r2SCAN + transition-state theory with a kT/h prefactor predicts that a Si DB (Si_3 back-bonded) near SiO2/Si0.75Ge0.25(001), with Si0.75Ge0.25 strained to Si (0.8 Å into the Si0.75Ge0.25 from interface 2, total charge 0, reaction: Si-H → bare Si + H in a nearby bond) (remark: one path at one site in one model; the products have a lower arrangement; the same calculation in HSE06 missed its lab check) has a base-10 logarithm of the reverse rate constant (s⁻¹) including zero-point energy at 125 °C of 7.3 and a base-10 logarithm of the reverse rate constant (s⁻¹) including zero-point energy at 400 °C of 9.8. r2SCAN + transition-state theory with a kT/h prefactor predicts that a Si dangling bond (backed by three Si, a model of the Pb1 centre) near the interface of SiO2 on (001) silicon (0.6 Å into the Si from interface 2, total charge 0, reaction: Si-H + H2O → Si-OH + H2) (remark: one path at one site in one model; the products have a lower arrangement; not checked against measurements) has a base-10 logarithm of the reverse rate constant (s⁻¹) including zero-point energy at 125 °C of -6.0 and a base-10 logarithm of the reverse rate constant (s⁻¹) including zero-point energy at 400 °C of 1.9.